First-principles data

Q: What does r2SCAN+rVV10 give for tetragonal ZrO2(100) on top of Bi12GeO20(110)?
A: The work of separation is 1.39 J/m², the shortest distance across is 2.11 Å and the interface dipole is 0.191 eV.

Task: estimate the r2SCAN meta-GGA result for YSc2B6 (P6/mmm).
Answer: formation energy -0.80 eV per atom